Relaxed structures from a DFT study of Li on Mg's site in MgO (Fm-3m)

They can include metastable forms and reference structures, such as a clean host or a free molecule. Learned potentials proposed many of the starting structures, and made any amorphous part.

A periodic cell (LiMg79O80, net moment 1 μB), relaxed in HSE06:
160
Lattice="4.2038 8.4076 -8.4076 8.4076 8.4076 4.2038 8.4076 -8.4076 4.2038" pbc="T T T"
Mg 4.186 6.306 -6.328
O 6.312 6.306 -6.302
Mg 8.406 6.306 -6.305
Mg 6.303 8.403 -6.31
O 8.401 2.113 -4.204
Mg 10.514 2.109 -4.203
O 2.1 4.2 -4.201
Mg 4.199 4.207 -4.209
O 6.303 4.204 -4.205
Mg 8.405 4.207 -4.205
O 10.51 4.207 -4.202
O 4.204 6.306 -4.204
Mg 6.301 6.306 -4.209
O 8.407 6.306 -4.204
Mg 10.505 6.306 -4.205
O 12.616 6.306 -4.198
O 6.303 8.407 -4.205
Mg 8.405 8.404 -4.205
O 10.51 8.404 -4.202
O 8.401 10.499 -4.204
Mg 10.514 10.503 -4.203
O 10.498 12.574 -4.204
Mg 12.593 12.634 -4.203
Mg 12.593 16.792 -4.203
Mg 6.312 0.001 -2.102
O 8.406 -0.006 -2.108
Mg 10.511 -0.027 -2.129
O 12.611 0.001 -2.103
O 2.102 2.101 -2.102
Mg 4.203 2.101 -2.102
O 6.306 2.097 -2.106
Mg 8.41 2.105 -2.098
O 10.508 2.106 -2.099
Mg 12.608 2.097 -2.106
O 14.714 2.105 -2.098
O 4.203 4.201 -2.104
Mg 6.304 4.204 -2.104
O 8.405 4.205 -2.102
Mg 10.503 4.203 -2.101
O 12.614 4.209 -2.097
Mg 14.719 4.202 -2.103
O 16.813 4.209 -2.096
O 6.304 6.306 -2.105
Mg 8.403 6.306 -2.103
O 10.505 6.306 -2.102
Mg 12.592 6.306 -2.111
O 14.728 6.306 -2.077
Mg 6.304 8.408 -2.104
O 8.405 8.406 -2.102
Mg 10.503 8.409 -2.101
O 12.614 8.402 -2.097
Mg 14.719 8.41 -2.103
O 16.813 8.402 -2.096
Mg 8.411 10.506 -2.098
O 10.508 10.505 -2.099
Mg 12.608 10.514 -2.106
O 14.714 10.506 -2.099
Mg 10.511 12.638 -2.129
O 12.611 12.61 -2.103
Mg 14.71 12.615 -2.106
Mg 6.308 -2.102 0.006
O 8.401 -2.102 0.01
Mg 10.514 -2.102 0.005
O 2.109 0.005 0
Mg 4.204 0.001 -0.001
O 6.307 -0.004 -0.005
Mg 8.412 0.004 0.003
O 10.508 0.004 0.003
Mg 12.607 -0.003 -0.006
Mg 2.099 2.097 0
O 4.204 2.102 -0.001
Mg 6.306 2.106 0.004
O 8.405 2.101 0
Mg 10.505 2.097 -0.003
O 12.616 2.107 -0.001
Mg 14.713 2.094 -0.002
Mg 4.208 4.199 -0.004
O 6.302 4.2 -0.004
Mg 8.4 4.206 0.005
O 10.504 4.202 0.001
Mg 12.591 4.193 0
O 14.729 4.23 -0.001
Mg 16.848 4.16 0
Mg 6.309 6.306 -0.007
O 8.405 6.306 0
Mg 10.491 6.306 0.005
O 12.585 6.306 -0.002
Mg 14.591 6.306 -0.002
O 16.806 6.306 0
Li 19.108 6.305 0.004
Mg 8.4 8.406 0.005
O 10.504 8.409 0.001
Mg 12.591 8.418 0
O 14.728 8.381 -0.001
O 18.905 8.445 0
Mg 16.847 8.451 0
Mg 10.505 10.514 -0.003
O 12.615 10.504 -0.001
Mg 14.713 10.517 -0.002
O 4.205 -4.202 2.1
Mg 6.306 -4.204 2.102
O 8.408 -4.204 2.105
Mg 10.51 -4.207 2.101
O 6.306 -2.102 2.104
Mg 8.408 -2.102 2.104
O 10.508 -2.102 2.103
Mg 12.611 -2.102 2.098
O 4.205 -0.002 2.1
Mg 6.306 0 2.102
O 8.408 0 2.105
Mg 10.51 0.003 2.101
O 12.61 0.002 2.1
Mg 4.208 2.098 2.098
O 6.304 2.097 2.099
Mg 8.403 2.106 2.105
O 10.51 2.103 2.102
Mg 12.611 2.102 2.101
O 14.714 2.106 2.097
Mg 6.306 4.23 2.129
O 8.405 4.204 2.104
Mg 10.501 4.205 2.106
O 12.616 4.208 2.096
Mg 14.72 4.202 2.102
O 16.814 4.209 2.096
O 6.292 6.306 2.067
Mg 8.386 6.306 2.128
O 10.511 6.306 2.098
Mg 12.592 6.306 2.11
O 14.73 6.306 2.073
Mg 16.849 6.306 2.144
O 18.906 6.306 2.138
O 8.405 8.407 2.104
Mg 10.501 8.406 2.106
O 12.616 8.403 2.096
O 8.41 -6.303 4.205
Mg 8.409 -4.206 4.204
O 10.511 -4.201 4.208
Mg 10.512 -2.102 4.197
O 12.604 -2.102 4.193
Mg 8.409 0.002 4.204
O 10.511 -0.003 4.207
Mg 12.616 0.004 4.2
O 14.71 0.003 4.2
O 8.41 2.099 4.205
Mg 10.507 2.106 4.204
O 12.612 2.102 4.203
Mg 14.714 2.098 4.208
O 16.812 2.103 4.204
O 10.517 4.198 4.203
Mg 12.612 4.202 4.203
O 14.715 4.208 4.199
Mg 16.819 4.199 4.207
O 8.461 6.306 4.205
Mg 10.508 6.306 4.206
O 12.619 6.306 4.197
Mg 12.642 -2.102 6.263
Mg 14.713 -0.026 6.333
Mg 12.615 2.106 6.302
O 14.711 2.106 6.303
Mg 16.811 2.097 6.309

A periodic cell (LiMg79O80, charge -1), relaxed in HSE06:
160
Lattice="4.2038 8.4076 -8.4076 8.4076 8.4076 4.2038 8.4076 -8.4076 4.2038" pbc="T T T"
Mg 4.171 6.306 -6.339
O 6.312 6.305 -6.3
Mg 6.301 8.404 -6.311
Mg 8.412 10.514 -6.302
O 8.402 2.108 -4.204
Mg 10.51 2.098 -4.204
O 2.102 4.197 -4.198
Mg 4.199 4.207 -4.21
O 6.305 4.203 -4.204
Mg 8.406 4.202 -4.205
O 10.51 4.206 -4.204
O 4.209 6.305 -4.198
Mg 6.3 6.305 -4.21
O 8.409 6.305 -4.203
Mg 10.51 6.305 -4.204
O 6.305 8.407 -4.204
Mg 8.406 8.409 -4.205
O 10.51 8.404 -4.205
O 8.402 10.502 -4.205
Mg 10.51 10.513 -4.204
O 10.51 12.554 -4.205
Mg 12.579 12.643 -4.204
O 8.406 0.002 -2.1
Mg 10.51 -0.033 -2.135
O 12.613 0.002 -2.101
O 2.102 2.101 -2.103
Mg 4.204 2.102 -2.102
O 6.306 2.101 -2.102
Mg 8.412 2.096 -2.106
O 10.51 2.108 -2.097
Mg 12.608 2.096 -2.106
O 14.713 2.101 -2.103
O 4.204 4.202 -2.102
Mg 6.306 4.202 -2.102
O 8.408 4.204 -2.104
Mg 10.509 4.202 -2.1
O 12.611 4.204 -2.103
Mg 14.719 4.207 -2.098
O 6.307 6.305 -2.104
Mg 8.407 6.305 -2.101
O 10.511 6.305 -2.103
Mg 12.613 6.305 -2.102
O 14.707 6.305 -2.109
Mg 16.848 6.305 -2.07
Mg 6.306 8.409 -2.102
O 8.408 8.407 -2.104
Mg 10.509 8.409 -2.101
O 12.611 8.406 -2.103
Mg 14.719 8.404 -2.098
Mg 8.412 10.514 -2.106
O 10.51 10.502 -2.097
Mg 12.608 10.514 -2.106
O 14.714 10.509 -2.103
Mg 16.819 10.504 -2.098
Mg 10.51 12.643 -2.135
O 12.613 12.609 -2.101
Mg 14.708 12.615 -2.107
Mg 6.311 -2.102 -0.007
O 8.402 -2.102 0.006
Mg 10.51 -2.102 -0.004
O 2.108 0.005 0
Mg 4.204 0.001 -0.001
O 6.306 0 -0.002
Mg 8.412 -0.004 -0.006
O 10.51 0.005 0.006
Mg 12.607 -0.004 -0.006
Mg 2.099 2.097 0.001
O 4.204 2.102 -0.001
Mg 6.307 2.106 0.003
O 8.408 2.102 -0.001
Mg 10.508 2.097 -0.004
O 12.612 2.101 0
Mg 14.717 2.106 -0.002
Mg 4.209 4.207 0.005
O 6.306 4.198 -0.008
Mg 8.403 4.207 0.005
O 10.51 4.203 0
Mg 12.612 4.202 0
O 14.707 4.197 -0.001
Mg 16.848 4.236 -0.001
Mg 6.306 6.305 0.003
O 8.414 6.305 -0.007
Mg 10.504 6.305 0.006
O 12.611 6.305 -0.002
Mg 14.717 6.306 -0.001
O 16.759 6.305 -0.001
Li 18.918 6.305 -0.001
Mg 8.403 8.404 0.005
O 10.51 8.407 0
Mg 12.612 8.409 0
O 14.707 8.413 -0.001
Mg 16.848 8.375 -0.001
Mg 20.987 8.375 -0.001
O 18.917 8.464 -0.001
Mg 10.508 10.514 -0.004
O 12.612 10.51 0
Mg 14.717 10.505 -0.002
O 6.306 6.305 2.044
O 4.205 -4.203 2.101
Mg 6.307 -4.206 2.099
O 8.408 -4.203 2.102
Mg 10.51 -4.206 2.101
Mg 4.203 -2.102 2.101
O 6.305 -2.102 2.102
Mg 8.409 -2.102 2.1
O 10.509 -2.102 2.103
Mg 12.612 -2.102 2.101
O 4.205 -0.001 2.101
Mg 6.307 0.001 2.099
O 8.408 -0.001 2.102
Mg 10.51 0.001 2.101
O 12.612 0.001 2.101
O 6.306 2.095 2.095
Mg 8.404 2.107 2.105
O 10.51 2.102 2.101
Mg 12.612 2.102 2.101
O 14.713 2.102 2.101
O 4.203 4.201 2.099
Mg 6.306 4.236 2.134
O 8.41 4.201 2.099
Mg 10.504 4.207 2.106
O 12.612 4.202 2.101
Mg 14.719 4.207 2.097
O 16.814 4.201 2.103
Mg 8.375 6.305 2.134
O 10.516 6.305 2.096
Mg 12.612 6.305 2.101
O 14.707 6.305 2.107
Mg 16.848 6.305 2.069
O 8.409 8.409 2.099
Mg 10.505 8.403 2.106
O 12.612 8.408 2.101
Mg 14.719 8.404 2.097
O 18.917 6.305 2.158
O 8.413 -6.299 4.203
Mg 8.41 -4.206 4.204
O 10.511 -4.205 4.203
O 8.407 -2.102 4.202
Mg 10.516 -2.102 4.208
O 12.606 -2.102 4.196
Mg 8.41 0.001 4.204
O 10.511 0 4.203
Mg 12.616 -0.004 4.209
O 14.714 0.006 4.196
O 8.414 2.095 4.203
Mg 10.506 2.106 4.205
O 12.612 2.101 4.203
Mg 14.715 2.097 4.207
O 16.816 2.101 4.203
O 10.516 4.198 4.203
Mg 12.612 4.202 4.203
O 14.713 4.203 4.202
Mg 16.82 4.207 4.198
O 8.464 6.305 4.203
Mg 10.507 6.305 4.204
O 12.613 6.305 4.204
O 12.61 0.002 6.303
Mg 14.714 -0.033 6.338
O 14.714 2.109 6.299
Mg 16.811 2.096 6.309
